First-principles data

We ran transition-state theory on HSE06-D3(BJ)//r2SCAN+rVV10 on the reaction O-H* + Hf(NEtMe)4 → O-Hf(NEtMe)3* + HNEtMe (Hf(NEtMe)4 = tetrakis(ethylmethylamido)hafnium) on hydroxylated SiO<sub>2</sub>(101) in the α-cristobalite phase with 4.9 single (Q³) silanol sites per nm² (at a gas pressure of 10 Pa, in a 1.63 nm² simulation cell) (remark: r2SCAN+rVV10 missed its lab check on sticking probabilities; an upper limit; no saddle was found) and found that its log10 of the net turnover frequency in s⁻¹ at 150 °C, neglecting competing reactions is 4.1, its log10 of the net turnover frequency in s⁻¹ at 250 °C, neglecting competing reactions is 4.1, its log10 of the net turnover frequency in s⁻¹ at 350 °C, neglecting competing reactions is 4.0 and its log10 of the net turnover frequency in s⁻¹ at 450 °C, neglecting competing reactions is 4.0.
When diethylzinc adsorbed on a full inhibitor layer of aniline (bound by aniline + OH* → C6H6N* + H2O; 4.2 per nm²) on amorphous HfO2 with 6.7 OH per nm² (1.19 nm² cell) is calculated with transition-state theory on rev-vdW-DF2//r2SCAN+rVV10 (remark: not checked against measurements; one patch of a glass that a learned potential made; with estimated vibrations), the log10 of the molecular desorption rate constant in s⁻¹ at 150 °C is 12.8.
We ran transition-state theory on r2SCAN+rVV10 on MoCl5 adsorbed on a full inhibitor layer of benzoic acid (bound by PhCOOH → C7H5O2* + ½ H2; 2.0 per nm²), less one molecule per cell, on bare tungsten(110) (A = 1.48 nm² per cell) (remark: not checked against measurements; with estimated vibrations) and found that its Arrhenius E<sub>a</sub> for molecular desorption at 400 °C is 6.79 eV, its log10 A (s⁻¹), molecular desorption, 400 °C is 18.7, its log10 of the molecular desorption rate constant in s⁻¹ at 250 °C is -46.8, its log10 of the molecular desorption rate constant in s⁻¹ at 400 °C is -32.2 and its log10 of the molecular desorption rate constant in s⁻¹ at 550 °C is -22.9.
We ran transition-state theory on rev-vdW-DF2//r2SCAN+rVV10 on tricarbonyl(trimethylenemethane)ruthenium adsorbed on a full inhibitor layer of pinacolborane (bound by HBpin → BC6H12O2* + ½ H2; 2.5 per nm²), less one molecule per cell, on bare ruthenium(0001) (at a gas pressure of 10 Pa, in a 1.57 nm² simulation cell) (remark: not checked against measurements; with estimated vibrations) and found that its log10 θ<sub>mol</sub>,eq (fractional, non-reactive) at 250 °C is 0.0.
When the reaction HfCl4 → HfCl3* + Cl* at a full inhibitor layer of phenylphosphonic acid (bound by PhPO3H2 → PC6H6O3* + ½ H2; 4.7 per nm²), less one molecule per cell, on bare copper(111) (A = 1.48 nm² per cell) is calculated with rev-vdW-DF2//r2SCAN+rVV10 (remark: not checked against measurements; the inhibitors move aside, over an unknown barrier; the top may be a constrained point on the way into the layer), the transition-state energy referenced to the reactants at infinite separation is -0.06 eV and the inhibitor-induced shift in transition-state energy (inhibited minus uninhibited surface, each at its best site) is 0.58 eV.
We ran HSE06-D3(BJ)//r2SCAN+rVV10 on the reaction O-[C3H9Si]* + MoCl5 → O-MoCl4* + [C3H9Si]Cl at a full inhibitor layer of (dimethylamino)trimethylsilane (bound by SiMe3(NMe2) + H* → SiC3H9* + C2H7N; 3.4 per nm²), less one molecule per cell, on Si(100)(2×1) saturated with one OH/H pair per dimer (all OH on one side of the row) (A = 1.18 nm² per cell) (remark: not checked against measurements) and found that its energy change of reaction from isolated reactants to adsorbed products is -0.83 eV and its overall reaction energy, separated reactants to separated products is -0.76 eV.
When the reaction Ru(tmm)(CO)3 → Ru(tmm)(CO)2* + CO* (Ru(tmm)(CO)3 = tricarbonyl(trimethylenemethane)ruthenium) at a full inhibitor layer of 1-octanethiol (bound by OctSH → C8H17S* + ½ H2; 5.6 per nm²) on pristine TiN(100) (at a gas pressure of 10 Pa, in a 1.78 nm² simulation cell) is calculated with transition-state theory on optB88-vdW//r2SCAN+rVV10 (remark: not checked against measurements; from a constrained structure, not a true saddle; with estimated vibrations), the Arrhenius activation energy E<sub>a</sub> with the adsorbed state as initial state, T = 250 °C is 6.74 eV, the base-10 logarithm of the unimolecular rate constant from the adsorbed state in s⁻¹ at 250 °C is -53.6 and the log10 of the reaction probability at 250 °C is -68.2.
When the reaction Ru(cymene)(chd) → Ru(chd)* + cymene* (Ru(cymene)(chd) = (1,3-cyclohexadiene)(p-cymene)ruthenium) on bare molybdenum(110) (A = 1.12 nm² per cell) is calculated with rev-vdW-DF2//r2SCAN+rVV10 (remark: r2SCAN+rVV10 missed its lab check on barriers; a higher saddle may lie on the way; crowded by its periodic images), the transition-state energy referenced to the reactants at infinite separation is -2.39 eV.
We ran r2SCAN+rVV10 on bis(cyclopentadienyl)nickel adsorbed on a-Si<sub>3</sub>N<sub>4</sub> with 4.3 NH<sub>2</sub>/nm² and 4.3 NH/nm² (A = 1.16 nm² per cell) (remark: one patch of a glass that a learned potential made; the slab has a lower form) and found that its min. d(H···H) between adsorbate and surface is 2.15 Å and its net molecular charge in the adsorbed state (Bader partitioning) is -0.01 e.
We ran transition-state theory on r2SCAN+rVV10 on H2 adsorbed on hydroxylated monoclinic ZrO2(-111), with 4.5 bridging OH per nm², carrying the product of O-H* + Ru(EtCp)(dmpd) → O-Ru(EtCp)* + Hdmpd (at a gas pressure of 10 Pa, in a 1.33 nm² simulation cell) (remark: not checked against measurements; includes a rearrangement of the surface) and found that its log10 θ<sub>mol</sub>,eq (fractional, non-reactive) at 250 °C is -9.4.
We ran HSE06-D3(BJ)//r2SCAN+rVV10 on MoCl5 adsorbed on a full inhibitor layer of acetic acid (bound by AcOH + OH* → C2H3O2* + H2O; 4.1 per nm²), less one molecule per cell, on a-MoO<sub>3</sub> surface (4.1 OH nm⁻²) representing the native oxide of molybdenum (A = 1.46 nm² per cell) (remark: not checked against measurements; a structure isn't fully relaxed; one patch of a glass that a learned potential made; the reference layer relaxed to a lower form) and found that its molecular adsorption energy, E(surface + molecule) − E(surface) − E(molecule) is -0.87 eV.
When tetrakis(dimethylamido)hafnium adsorbed on a full inhibitor layer of aniline (bound by aniline → C6H6N* + H*; 2.7 per nm²), less one molecule per cell, on clean NiSi(010) (Pnma setting, b the shortest axis) (A = 1.13 nm² per cell) is calculated with optB88-vdW//r2SCAN+rVV10 (remark: not checked against measurements; the slab has a lower form), the molecular adsorption energy, E(surface + molecule) − E(surface) − E(molecule) is -1.35 eV.
We ran transition-state theory on optB88-vdW//r2SCAN+rVV10 on MoO2Cl2 adsorbed on a full inhibitor layer of trimethoxy(propyl)silane (bound by Si(nPr)(OMe)3 + H* → SiC5H13O2* + CH4O; 2.0 per nm²), less one molecule per cell, on amorphous WO<sub>3</sub> with 4.1 × 10¹⁴ OH/cm² (model of W native oxide) (at a gas pressure of 10 Pa, in a 1.46 nm² simulation cell) (remark: not checked against measurements; one patch of a glass that a learned potential made; with estimated vibrations) and found that its log10 θ<sub>mol</sub>,eq (fractional, non-reactive) at 400 °C is -7.1.
When the reaction [C6H6N]* + Ru(tmm)(CO)3 → [C6H6N]Ru(tmm)(CO)2* + CO (Ru(tmm)(CO)3 = tricarbonyl(trimethylenemethane)ruthenium) at a full inhibitor layer of aniline (bound by aniline → C6H6N* + H*; 2.7 per nm²), less one molecule per cell, on bare a-Al<sub>2</sub>O<sub>3</sub> (at a gas pressure of 10 Pa, in a 1.11 nm² simulation cell) is calculated with transition-state theory on optB88-vdW//r2SCAN+rVV10 (remark: not checked against measurements; from a constrained structure, not a true saddle; one patch of a glass that a learned potential made; with estimated vibrations), the log10 of the net turnover frequency in s⁻¹ at 150 °C, neglecting competing reactions is -17.6, the log10 of the net turnover frequency in s⁻¹ at 250 °C, neglecting competing reactions is -14.0 and the log10 of the net turnover frequency in s⁻¹ at 350 °C, neglecting competing reactions is -11.7.
We ran r2SCAN+rVV10 on the reaction O-H* + MoO2Br2 → O-MoOBr2(OH)* on OH-terminated disordered RuO<sub>2</sub> layer on Ru(0001) at 3.8 OH/nm², modelling native ruthenium oxide (A = 1.57 nm² per cell) (remark: this method missed its lab check on barriers; a structure isn't fully relaxed; one patch of a glass that a learned potential made; other bonds change too) and found that its transition-state energy referenced to the reactants at infinite separation is -1.08 eV.
We ran transition-state theory on r2SCAN+rVV10 (no better than guessing on published processes) on the initial uptake of tetraisopropoxohafnium with no inhibitor on pristine Ru(0001) compared to a-HfO<sub>2</sub> with a surface OH density of 6.7 per nm² (p<sub>precursor</sub> = 10 Pa) (remark: this method missed its lab check on sticking probabilities; first steps on ideal surfaces, not a film's selectivity; one patch of a glass that a learned potential made; this approach missed its lab check on selectivity; uptake on HfO2 may be too high; uptake on Ru(0001) may be too high) and found that its log10 of the ratio of the uptake rate on Ru(0001) to that on HfO<sub>2</sub> at 150 °C is 0.0, its log10 of the ratio of the uptake rate on Ru(0001) to that on HfO<sub>2</sub> at 250 °C is 0.0 and its log10 of the ratio of the uptake rate on Ru(0001) to that on HfO<sub>2</sub> at 350 °C is 0.0.
When MoF6 adsorbed on Si0.5Ge0.5(100)-(2×1), with one H on each dimer atom (1.22 nm² cell, gas at 10 Pa) is calculated with transition-state theory on r2SCAN+rVV10 (remark: not checked against measurements; an electron probably moves on adsorption; one random arrangement of the alloy), the log10 θ<sub>mol</sub>,eq (fractional, non-reactive) at 250 °C is -5.6.
When the reaction Mo(C6H6)2 → Mo(C6H6)* + C6H6 on a-TiO<sub>2</sub> with an OH site density of 4.1 sites/nm² (at a gas pressure of 10 Pa, in a 1.46 nm² simulation cell) is calculated with transition-state theory on rev-vdW-DF2//r2SCAN+rVV10 (remark: not checked against measurements; its electronic state is in doubt; one patch of a glass that a learned potential made), the Arrhenius-form activation energy for release of the gaseous product from the surface at 250 °C is 0.37 eV and the log10 of the desorption rate constant of the gaseous product in s⁻¹ at 250 °C is 12.7.
We ran r2SCAN+rVV10 on the reaction RuCpEt(CO)2 → RuC9H10O2* (in which its C bonds to the surface's N; RuCpEt(CO)2 = dicarbonyl(cyclopentadienyl)(ethyl)ruthenium) on uncovered cubic TaN(100) in a distorted form (A = 1.54 nm² per cell) (remark: a structure isn't fully relaxed; the ideal slab's distortion is peculiar to this cell) and found that its net Bader charge of the reacting N atom at the TS is -1.58 e and its net Bader charge of the reacting H atom at the TS is -0.03 e.